C14H14N4O6 in P-1, -1.5% uniaxial strain along [100] / HSE06+BSE / binding energy of the first direct exciton 1.417 eV
C6H11NSe5 in P1, at 6 GPa / HSE06+D3 / atomic volume 10.3 Å3/atom
CdZnTe₂ in #115, uniaxial strain ε = +3% along [110] / TASK / onset energy of strong light absorption (abs. coeff. 10/μm) 3.158 eV / 589 nm reflectivity 22.48 % / refractive index at 589 nm 2.802 / optical extinction coefficient at a wavelength of 589 nm 0.047 / refractive index at 193 nm 1.884 / optical extinction coefficient at a wavelength of 193 nm 1.910
Sc₂CoGa₂ in #38 / MACE-MPA-0 (machine-learned potential) (remark: without LO-TO splitting) / top zone-centre optical mode 257 cm-1
LuCu₂O₄ in #88, uniaxial strain ε = +1% along [001] / PBEsol+DMFT / maximum dynamically screened moment of a d shell in the paramagnetic state 0.332 Bohr magnetons / maximum equal-time d-shell moment 0.863 Bohr magnetons / mass enhancement m*/m 2.099
MnCo6 in C2/m / DFT-HSE06 / D(E) averaged from about 0.2 eV below to about 0.2 eV above EF 0.323 states/eV per atom / spin polarization near the Fermi level -33.71 % / max. atomic spin moment ms 3.613 Bohr magnetons
Rh5PtNi4 in P3m1, -3.6% uniaxial strain along [0001] / DFT (LDA) / net magnetization 0.09 Bohr magnetons per atom
Ti₅Co₆Ni in #71 / SCAN / D(E) averaged from about 0.4 eV below to about 0.4 eV above EF 0.733 states/eV per atom
MgCd₃Zn₂S₆ in #156 / DFT-HSE06 / calculated E_gap 2.51 eV
Ga₃AlAs₄ in #8 / GFN1-xTB (tight binding) / atomic volume 23.4 Å3/atom
Ba2BiBr in R-3m / HSEsol / calculated lowest direct bandgap 1.396 eV / G_VRH 12.59 GPa / VRH-averaged elastic modulus E 31.64 GPa / C11 44.84 GPa / C12 15.93 GPa / C13 15.64 GPa
Cd₄Be₃S₆Se in #160 / DFT-HSE06 / atomic volume 20.9 Å3/atom
BaTa₄C₆ in #123 / DFT-r2SCAN / theoretical density 9.299 g/cm^3 / average nearest-neighbor distance ⟨dNN⟩ 2.188 Å / unit-cell parameter a 4.276 Å / unit-cell parameter c 9.112 Å / average first-shell bond length around the C site 2.142 Å
elemental sulfur in #14, -3.6% (100) biaxial strain / r2SCAN+D3(BJ) / longest center-to-vertex distance in the S coordination polyhedron 2.193 Å / perpendicular strain ε⊥ along the (100) normal 4.385 %
Cd₃HgS₄ in #160 / DFT-HSE06 / calculated lowest direct bandgap 1.485 eV
SO3 in P21/c, +2% biaxial strain in the (001) plane / r2SCAN+D3(BJ) / onset energy of strong light absorption (abs. coeff. 10/μm) 7.048 eV / 589 nm reflectivity 6.484 % / refractive index at 589 nm 1.683 / optical extinction coefficient at a wavelength of 589 nm 0.000 / refractive index at 193 nm 2.013 / optical extinction coefficient at a wavelength of 193 nm 0.002